Within HISS, a V_O–2H complex near the a-SiO₂/a-InGaZnO₄ interface in model 2 (0.5 angstroms inside the InGaZnO₄ (amorphous) from interface 2) (remark: one site in one model; shallow levels aren't counted; the passivant doesn't stay bonded at the defect; a nearby site is lower; a lower state of another sort isn't counted; includes a wider rearrangement of the stack) is found to have a stable charge with the Fermi level at the VBM of amorphous InGaZnO4 of 4 e and a stable charge with the Fermi level at the CBM of amorphous InGaZnO4 of 2 e.

Within HISS, V_O with added N near the a-Al₂O₃/a-InGaZnO₄ interface (5.1 angstroms inside the Al₂O₃ (amorphous) from interface 2) (remark: one site in one model; shallow levels aren't counted; includes a wider rearrangement of the stack) is found to have a stable charge with the Fermi level at the VBM of amorphous InGaZnO4 of 4 e and a stable charge with the Fermi level at the CBM of amorphous InGaZnO4 of -1 e.